Simulation summary

At the OFR2 level, Ge4Si11C (Cm, monoclinic) shows a density of states N(E) averaged over approximately E_F ± 0.4 eV of 0.064 states/eV per atom.

At the TM level, a neutral vacant Mo site (VMo) (site 1 of 2) in MoSiC2 (R3m, rhombohedral) (32-atom cell) shows a density of states N(E) averaged over approximately E_F ± 0.4 eV of 0.377 states/eV per atom.

At the r2SCAN+D3(BJ)-ATM level, neutral N at an interstitial site (N_i) in MgRuAs (Pnma, orthorhombic) (24-atom cell) shows a density of states N(E) averaged over approximately E_F ± 0.4 eV of 0.389 states/eV per atom.

According to DFT-PBEsol, Ti4Al7Ge (C2, monoclinic) (middle pair) has a density of states N(E) averaged over approximately E_F ± 0.4 eV of 0.499 states/eV per atom and a pair binding energy (negative = bound) of 0.077 eV.

According to DFT (r2SCAN), Ti2NbRu6Al3 (P-3m1, trigonal) has a density of states N(E) averaged over approximately E_F ± 0.4 eV of 0.688 states/eV per atom.

At the DFT (r2SCAN) level, TaNb2Ge6 (C222, orthorhombic) shows a density of states N(E) averaged over approximately E_F ± 0.4 eV of 0.319 states/eV per atom, a G_Hill of 117.3 GPa, an E_VRH of 282.2 GPa, a ν_VRH of 0.203, a longitudinal wave velocity of the polycrystalline aggregate of 5.851 km/s and a polycrystalline transverse sound velocity of 3.574 km/s.

According to hybrid DFT (HSE06), TiSiNbGe3 (C2, monoclinic) has a density of states N(E) averaged over approximately E_F ± 0.4 eV of 0.264 states/eV per atom.

At the DFT (r2SCAN) level, a neutral S vacancy (site 1 of 3) in a sheet of Nb2RhS6 (45-atom cell) shows a density of states N(E) averaged over approximately E_F ± 0.4 eV of 0.251 states/eV per atom.

According to hybrid DFT (HSE06), a Cr-for-Al substitution (CrAl) in AlB2 (P6/mmm, hexagonal) (6.25% Cr) has a density of states N(E) averaged over approximately E_F ± 0.4 eV of 0.102 states/eV per atom.

At the LAK level, ordered Si0.5Ge0.25Sn0.25 (R-3m, rhombohedral) shows a density of states N(E) averaged over approximately E_F ± 0.4 eV of 0.021 states/eV per atom.

According to r2SCAN+SOC, a neutral vacant Nb site (VNb) (next to 3 Cu, 1 Ru and 4 W) in Nb4W2RuCu (R-3m, rhombohedral) (32-atom cell) has a density of states N(E) averaged over approximately E_F ± 0.4 eV of 0.595 states/eV per atom.

At the HSE12s level, Zn substituting for Ni in NiAlGe (F-43m) (1 in 8) shows a density of states N(E) averaged over approximately E_F ± 0.4 eV of 0.225 states/eV per atom.

At the DFT (r2SCAN) level, a Rh-for-Ni substitution (RhNi) (site 1 of 2) in SrNi4O8 (R-3m, rhombohedral) (1 in 8) shows a density of states N(E) averaged over approximately E_F ± 0.4 eV of 0.414 states/eV per atom, a spin polarization ratio near the Fermi energy of 48.35 %, a total magnetic moment per cell of 2.806 Bohr magnetons and a largest local magnetic moment (spin contribution) of 1.612 Bohr magnetons.

According to DFT (r2SCAN), Pb substituting for Mo in A15 Mo3Si (Pm-3n) (1 in 24) (remark: doubtful: the average over energy may be far from the value at the Fermi level itself, and can even change the other way) has a density of states N(E) averaged over approximately E_F ± 0.4 eV of 0.511 states/eV per atom.

According to BEEF-vdW, a neutral Sn-on-Y antisite (SnY) in Mg2YSnN (P4/mmm, tetragonal) (30-atom cell) has a density of states N(E) averaged over approximately E_F ± 0.4 eV of 0.161 states/eV per atom.

According to DFT (r2SCAN), Mn substituting for Sc (site 1 of 3) in MgSc5 (P-6m2) (1 in 20) has a density of states N(E) averaged over approximately E_F ± 0.4 eV of 1.105 states/eV per atom, a spin polarization ratio near the Fermi energy of 3.33 %, a total magnetic moment per cell of 7.61 Bohr magnetons and a largest local magnetic moment (spin contribution) of 4.067 Bohr magnetons.

According to mBEEF, Hf3Cu6Ga5 (C2/m, monoclinic) has a density of states N(E) averaged over approximately E_F ± 0.4 eV of 0.389 states/eV per atom.

According to DFT-PBEsol, Au3Zn (R-3m, rhombohedral) has a density of states N(E) averaged over approximately E_F ± 0.4 eV of 0.277 states/eV per atom, a G_Hill of 23.88 GPa, an E_VRH of 68.16 GPa, an elastic constant C11 of 182.2 GPa, an elastic constant C12 of 140.0 GPa and an elastic constant C13 of 133.2 GPa.

At the DFT-PBEsol level, a Co-for-Pt substitution (CoPt) in SrPt2GaAl (I-4m2, tetragonal) (1 in 10) shows a density of states N(E) averaged over approximately E_F ± 0.4 eV of 0.509 states/eV per atom.

At the r2SCAN+rVV10 level, a Bi-for-Si substitution (BiSi) in Zr6MnSi2 (P-62m, hexagonal) (16.7% Bi) shows a density of states N(E) averaged over approximately E_F ± 0.4 eV of 0.984 states/eV per atom.

According to DFT-PBEsol, a neutral As vacancy (site 1 of 2) in Y4BiAs2Se (P2/m) (32-atom cell) has a density of states N(E) averaged over approximately E_F ± 0.4 eV of 0.331 states/eV per atom.

According to hybrid DFT (HSE06), a neutral Al-on-Ca antisite in CaScPt2Al (I-4m2) (25-atom cell) has a density of states N(E) averaged over approximately E_F ± 0.4 eV of 0.405 states/eV per atom.

According to optB88-vdW, Ta substituting for Zr (12-fold site) in Zr5Te4 (I4/m) (10% Ta) has a density of states N(E) averaged over approximately E_F ± 0.4 eV of 0.580 states/eV per atom.

At the vdW-DF-C09 level, Sr4Pd8Bi3Sb (Fmm2) shows a density of states N(E) averaged over approximately E_F ± 0.4 eV of 0.466 states/eV per atom.

At the DFT-PBEsol level, IrAg2Zn5 (C2/m, monoclinic) shows a density of states N(E) averaged over approximately E_F ± 0.4 eV of 0.290 states/eV per atom.

At the DFT (r2SCAN) level, bcc Nb shows a density of states N(E) averaged over approximately E_F ± 0.4 eV of 1.406 states/eV per atom.

According to hybrid DFT (HSE06), Fe5Pd (P2/m, monoclinic) has a density of states N(E) averaged over approximately E_F ± 0.4 eV of 0.449 states/eV per atom, a spin polarization ratio near the Fermi energy of -43.98 % and a largest local magnetic moment (spin contribution) of 3.314 Bohr magnetons.

At the TASK level, a neutral vacant Fe site (VFe) in FePt (Pmma, orthorhombic) (32-atom cell) shows a density of states N(E) averaged over approximately E_F ± 0.4 eV of 0.694 states/eV per atom, a spin polarization ratio near the Fermi energy of -3.22 %, a total magnetic moment per cell of 3.241 Bohr magnetons and a largest local magnetic moment (spin contribution) of 3.482 Bohr magnetons.

According to DFT (r2SCAN), Ru2Ag3Cu3 (C2/m) has a density of states N(E) averaged over approximately E_F ± 0.4 eV of 0.730 states/eV per atom.

According to SOGGA11, Au3CuSn4 (P-3m1) has a density of states N(E) averaged over approximately E_F ± 0.4 eV of 0.349 states/eV per atom.

At the r2SCAN-L level, Ba3SbO6 (R-3, rhombohedral) shows a density of states N(E) averaged over approximately E_F ± 0.4 eV of 0.827 states/eV per atom.

According to hybrid DFT (HSE06), Ti5Nb3C4 (Cm) has a density of states N(E) averaged over approximately E_F ± 0.4 eV of 0.431 states/eV per atom.